First-principles data

## hexagonal Li₂IrSi₃ [P6₃/mmc], (10-10)-oriented surface, 4.3 Å thick
DFT-r2SCAN results
surface energy: 0.96 J/m2

## orthorhombic Cu₂GeTe₃ [Imm2], (010)-oriented surface, 18.8 Å thick
GAM results
remark: doubtful: it includes the strain energy of another functional's geometry
surface energy: 0.17 J/m2

## cubic TiPd₂In [Fm-3m], (110)-oriented surface, 6.7 Å thick
DFT-HSE06 results
remark: doubtful: it includes the strain energy of another functional's geometry
surface energy: 1.43 J/m2

## orthorhombic LaRhGe₂ [Cmcm], (001)-oriented surface, 8.7 Å thick
HISS results
remark: doubtful: it includes the strain energy of another functional's geometry
surface energy: 1.22 J/m2

## tetragonal Ta₅Cu₄Ge₄ [I4/m], (101)-oriented surface, 10.3 Å thick
HSE12s results
remark: doubtful: it includes the strain energy of another functional's geometry
surface energy: 2.39 J/m2

## tetragonal Mg₄Sc₃Ag [P4/mmm], (110)-oriented surface, 4.9 Å thick
HISS results
remark: doubtful: it includes the strain energy of another functional's geometry
surface energy: 1.04 J/m2

## GaAl2PSb2 [Imm2], (100) surface, 4.2 Å film
r2SCAN+SOC results
remark: doubtful: it includes the strain energy of another functional's geometry
surface energy: 0.53 J/m2

## tetragonal ZrV₂Ru₃ [P4/mmm], (110)-oriented surface, 4.2 Å thick
DFT-r2SCAN results
surface energy: 2.38 J/m2